{"formula": "clean W(110) vs. a-Si3N4 bearing 4.3 NH2/nm² and 4.3 NH/nm²", "case": "initial uptake of WCl5 after the inhibitor acetylacetone (enol) (100 Pa; a layer with a one-molecule gap in each cell wherever it stays), at 10 Pa precursor", "xc": "transition-state theory on rev-vdW-DF2//r2SCAN+rVV10 (no better than guessing on published processes)", "remark": "this method missed its lab check on sticking probabilities; first steps on ideal surfaces, not a film's selectivity; one patch of a glass that a learned potential made; the slab has a lower form; this approach missed its lab check on selectivity; uptake on W(110) may be too high", "log10[uptake rate on W(110) / uptake rate on Si3N4] at 250 °C": 0.0, "log10[uptake rate on W(110) / uptake rate on Si3N4] at 400 °C": 0.0, "log10[uptake rate on W(110) / uptake rate on Si3N4] at 550 °C": 0.0}